Computed values

[HSE06 on r2SCAN geometries] SiGe (F-43m) with P on 1.56% of the Ge sites (3.7×10²⁰ cm⁻³), ordered alloy, periodic array of neutral dopants, at the undoped r2SCAN lattice, no spin-orbit coupling (remark: not checked against measurements): energy of the conduction valley at L relative to the band edge (undoped host) = 0.427 eV, change on doping in the energy of the conduction valley at L relative to the band edge = -0.025 eV
[r²SCAN] amorphous Ga-Zn oxide (Ga:Zn = 1:1), O atom (bonded to 4 Ga; 3.07 Å from the defect) at an O vacancy (charge 0; the missing O was bonded to 1 Ga and 2 Zn; nearest metals Ga at 1.4 Å, Zn at 1.6 Å, Zn at 2.2 Å, Ga at 3.1 Å and Ga at 3.5 Å) (remark: such values missed their lab check; a learned potential made the glass): quadrupole coupling C_Q of ¹⁷O = 3.04 MHz, field-gradient asymmetry η = 0.68
[r²SCAN] beta-Si3N4, (H_i–Al_Si) defect complex, charge 0, C1 symmetry, local vibrational mode: the 4th highest of 5, mostly of atoms other than the defect's H, in a phonon gap: share of the mode's kinetic energy (on an N 1.06 Å from the defect's H) = 0.63, share of the mode's kinetic energy (on a nearby Si, the higher in share of 2 such) = 0.09, share of the mode's kinetic energy (on a nearby Si, the lower in share of 2 such) = 0.09, share of the mode's kinetic energy (on the defect's H) = 0.03
[HISS] substitutional chlorine impurity (Cl_O) in amorphous In-Ga-Zn-O of composition In:Ga:Zn = 2:1:2, at an O site originally bonded to Ga at 1.94 Å, Zn at 1.98 Å, Zn at 1.99 Å, In at 2.22 Å, Fermi level at the conduction band minimum, against ½Cl2 and ½O2 (remark: a learned potential made the glass; not checked against measurements; one site in one model; includes a lasting rearrangement of the glass): formation energy (charge -1) = 3.83 eV
[RPBE//rev-vdW-DF2] Ir(cyclo[C(CHCH3)CHCHCHCH])(cod) adsorbed on Ir(111), cod: 1,5-cyclooctadiene (remark: the same calculation in rev-vdW-DF2 missed its lab check): formation energy (against Ir(s), CH4(g) and H2(g)) = 17.09 eV
[r2SCAN+rVV10] Pd(111) surface carrying 11.4 adsorbed hydrogen atoms per nm², with no termination before adsorption, 0.79 nm² cell (remark: from a provisional projection; r2SCAN+rVV10's magnetism here may be an artefact): mean H-Pd ICOHP (added H bonded to 3 Pd, in an fcc hollow) = -1.68 eV, mean H-Pd bond order ICOBI (added H bonded to 3 Pd, in an fcc hollow) = 0.24
[optB88-vdW//rev-vdW-DF2] CH3C(CH)C(CH2)CH3(ads) → CH3C(C)C(CH2)CH3(ads) + H(ads) on the Ru(10-15) surface (remark: the same calculation in rev-vdW-DF2 missed its lab check): activation barrier from the adsorbed reactant = 0.23 eV
[r2SCAN+rVV10] HfF4(100) surface, reaction Hf* + 4 F* + 3 H(Me2amd)(g) → Hf vacancy + HfF(Me2amd)3(g) + 3 HF(g) (Me2amd = N,N'-dimethylacetamidinate) at a top Hf atom (originally bonded to 6 F), 1.52 nm² cell (remark: this method missed its lab check on which materials etch): overall reaction energy per atom removed = 4.89 eV
[scalar-relativistic ωB97M-V] an isolated pair of neutral Kr and Os atoms, lowest electronic state found, relative to the separate atoms (remark: not checked against measurements; lacks spin-orbit coupling, which matters here): interaction energy (3 Å apart) = 0.202 eV, interaction energy (3.25 Å apart) = 0.080 eV
[binary-encounter-Bethe (BEB) theory on Hartree-Fock orbitals with an ωB97M-V threshold] gaseous AsBr2, name: arsenic dibromide (remark: not checked against measurements): total electron-impact ionization cross section at 70 eV = 11.6 Å², total electron-impact ionization cross section at 100 eV = 10.7 Å², total electron-impact ionization cross section at 200 eV = 7.93 Å², total electron-impact ionization cross section at 500 eV = 4.39 Å², total electron-impact ionization cross section at 1000 eV = 2.60 Å²
[RPBE on rescaled r2SCAN geometries] IrAl [Pm-3m], unsupported (110) film with a thickness of 0.64 nm, made, 3 atomic layers, with 7.9 N atoms/nm² adsorbed in an ordered layer on the top face (remark: not checked against measurements): adsorption energy per N atom (against ½ N2, negative if bound, without zero-point energy) = 0.90 eV
[rev-vdW-DF2//r2SCAN+rVV10] 2,2,6,6-tetramethyl-3,5-heptanedione (enol) adsorbed on Si(100)-(2×1), with one Cl on each dimer atom, coverage 0.42 per nm², intact (remark: not checked against measurements): adsorption energy (negative if bound) = -0.49 eV
[HSE06//r2SCAN+rVV10] HCl/MgO(100) (8.5 molecules nm⁻² adsorbed on the clean surface), 1.41 nm² cell (remark: a rebuilt layer, which a real surface needn't reach): shift of the vacuum level from the unmodified surface (against the potential deep in the slab) = 2.30 eV
[ωB97M-V//r2SCAN+rVV10] α-cristobalite SiO2(101) with 4.9 single silanols per nm², etch step (*NH)2(*O)SiF + CH3F(g) → (*NH)(*O)SiF2 + *NH(CH3) (CH3F breaking the Si-N back bond; NH in place of two of the site's O neighbours), 1.63 nm² cell (remark: r2SCAN+rVV10 missed its lab check on barriers; a lower path may exist): activation barrier (from the adsorbed state) = 3.21 eV, transition-state energy (relative to the separated reactants) = 2.73 eV, reverse barrier (from an intermediate) = 2.88 eV
[RPBE] N at the coincidence boundary between Ru (0001) and WC-prototype TaN (0001) terminated by Ta, one solute atom per 1.01 nm², matched at 16:13 surface cells, rotated by 13.9°, TaN strained by 2.2% and 2.2% (remark: not checked against measurements; an idealized interface, with no sites tried inside the TaN): segregation energy from an interstitial site in bulk Ru (negative if bound) (most stable site) = -2.86 eV
[r²SCAN] GaP: lattice constant a = 5.467 Å [lab value: a = 5.436 Å (sphalerite, X-ray diffraction)]